DFT-r2SCAN gives neodymium manganese copper arsenide (Nd2Mn3Cu9As7) [P-6] a compression modulus of 104 GPa.
r2SCAN+rVV10 gives Mg2In2SeS4 [P-3m1] a compression modulus of 43 GPa.
DFT-PBEsol predicts that intermetallic LaSnBi [Cmcm] has a compression modulus of 57 GPa.
DFT-r2SCAN gives intermetallic HfCd [P4/nmm] a compression modulus of 88 GPa.
r2SCAN+rVV10 gives scandium bismuth telluride (Sc6Bi5Te) [C2/m] a compression modulus of 67 GPa.
DFT-r2SCAN gives scandium hafnium nitride (Sc3Hf5N8) [R-3m] a compression modulus of 254 GPa.
r2SCAN+rVV10 gives indium gallium sulfide (InGaS3) [Cmc2_1] a compression modulus of 40 GPa.
DFT-r2SCAN predicts that magnesium mercury telluride (Mg2HgTe3) [Cmc2_1] has a compression modulus of 38 GPa.